DFT results

lithium substituting for aluminum at the 180-degree domain wall on (10-10) in wurtzite AlN, IDB* boundary (zigzag), defect carrying charge -2, sheet density of one defect per 185 Å², wall translated with a flat profile
functional: r2SCAN+rVV10
remark: not checked against measurements
domain-wall motion barrier without the defect, for the same wall area: 6.034 eV

adsorbate-free rutile-type TiO2(110), ordered monolayer of the carboxylic acid C13H10O2 (R-COOH → RCOO* + H*, R = biphenyl-4-yl, H* on a surface anion), 3.49 molecules/nm², 2 per cell
functional: r2SCAN+rVV10 on rev-vdW-DF2 geometries
remark: this kind of calculation missed its lab check; sensitive to the slab's thickness; such changes were mostly too negative
WF shift vs. uncoated substrate (flat-band vacuum-level step): -1.74 eV